With mBEEF, we obtain for Cl₆CsRbSr₂ (space group #65) (remark: doubtful: the cell and its end members may not have kept one structure) an excess enthalpy over a mechanical mixture of P4/mbm CsSrCl₃ and P4/mbm RbSrCl₃ of 2.277 meV per atom.